{"compound": "Li₆Zn₅O₈", "space_group": "F222, No. 22", "method": "r²SCAN", "calculated density [g cm⁻³]": 4.26, "energy relative to the most stable decomposition products [meV per atom]": 93, "cohesion energy [eV atom⁻¹]": 3.80}
{"compound": "HSi₃O₅F", "space_group": "Ama2, No. 40", "method": "r²SCAN", "calculated density [g cm⁻³]": 1.46, "energy relative to the most stable decomposition products [meV per atom]": 31, "cohesion energy [eV atom⁻¹]": 5.80}
{"compound": "Mn₃Fe₂O₈", "space_group": "C2/m, No. 12", "method": "r²SCAN+U", "calculated density [g cm⁻³]": 4.78, "energy relative to the most stable decomposition products [meV per atom]": 66}
{"compound": "Ir₃Se₈", "space_group": "R3̄, No. 148", "method": "r²SCAN", "calculated density [g cm⁻³]": 9.22, "energy relative to the most stable decomposition products [meV per atom]": -14, "cohesion energy [eV atom⁻¹]": 4.14, "electronic DOS g(EF) [per eV per atom]": 0.38}